Q: What does DFT-r2SCAN give for V_O–2H complex near the interface of m-HfO₂(001) on a-SiO₂ (located in the monoclinic-phase HfO₂, 1.5 Å off interface #1) (remark: one site in one model; the passivant doesn't stay bonded at the defect; includes a wider rearrangement of the stack; its depth differs with its charge; the same calculation in HSE06 missed its lab check)?
A: The (+4/+2) charge transition level above the VBM of monoclinic HfO₂ is 1.41 eV.